hybrid DFT (HSE06) run on LuTaO4 (P2/c), +2.4% strain applied along the [010] axis finished: theoretical Eg (direct) = 6.166 eV, energy difference ΔE with respect to the unstrained lattice = 1.922 meV atom⁻¹, tension-positive uniaxial stress = 2.276 GPa
hybrid DFT (HSE06) run on InAl4P3As2 (R3m), at 4.5 GPa finished: theoretical Eg (direct) = 2.756 eV
optB88-vdW run on HfS2 (R-3m), at 1 GPa finished: theoretical Eg (direct) = 1.765 eV
hybrid DFT (HSE06) run on HgBe3S3Se (R3m), [11-20] axis strained by +2%, remaining dimensions unchanged finished: theoretical Eg (direct) = 2.255 eV
r2SCANh+SOC run on MgZn4Se4Te (Cm) finished: theoretical Eg (direct) = 2.229 eV
HSEsol run on Sc3In2N5 (Immm) finished: theoretical Eg (direct) = 2.212 eV
hybrid DFT (HSE06) run on Al3BP4 (Pmm2) finished: theoretical Eg (direct) = 1.706 eV
evGW0@r2SCAN run on SrGeSeO6 (P312), cell parameters taken from SrGeTeO6 finished: theoretical Eg (direct) = 5.179 eV
TPSSh run on HgZn7S6Te2 (P3m1), +3% biaxial strain parallel to (0001) finished: theoretical Eg (direct) = 0.954 eV
BLYP+U run on AuCoS2 (P63/mmc) finished: theoretical Eg (direct) = 1.345 eV
DFT (PBEsol) run on Be4ZnSe5 (R3m) finished: theoretical Eg (direct) = 2.833 eV
DFT (r2SCAN) run on ordered Sc0.25Al0.75N (Amm2), -1% biaxial strain parallel to (010) finished: theoretical Eg (direct) = 3.710 eV
TASK run on Se5S3 (P1) finished: theoretical Eg (direct) = 2.260 eV
hybrid DFT (HSE06) run on rhombohedral perovskite KNbO3, (11-20) plane strained biaxially by +2%, remaining dimensions unchanged finished: theoretical Eg (direct) = 4.881 eV
GW (G0W0 from HSE06) run on Zr3S4Se2 (P3m1) finished: theoretical Eg (direct) = 2.269 eV
r2SCAN+D3(BJ) run on Bi4SOSe2Cl4 (Cm), +3% strain applied along the [001] axis finished: theoretical Eg (direct) = 1.956 eV
DD-r2SCANH run on PbB2SnO6 (R-3) finished: theoretical Eg (direct) = 6.856 eV
optB86b-vdW run on CaWO4 (I41/a) finished: theoretical Eg (direct) = 4.273 eV
LAK run on Sc4SSeTe4 (Pm) finished: theoretical Eg (direct) = 1.045 eV
rVV10 run on As4S3O (P1) (remark: doubtful: the gap is so narrow that the bands may be crossed or inverted) finished: theoretical Eg (direct) = 0.240 eV
hybrid DFT (HSE06) run on CdHfN2 (I-42d), cell parameters taken from ZnHfN2 finished: theoretical Eg (direct) = 3.793 eV
AK13 run on BaTlO6I (P312) finished: theoretical Eg (direct) = 2.720 eV
PBE0 run on Na2BaP2 (I4/mmm) finished: theoretical Eg (direct) = 1.659 eV
DFT (r2SCAN) run on NaSe (C2/m), cell parameters taken from NaS finished: theoretical Eg (direct) = 1.076 eV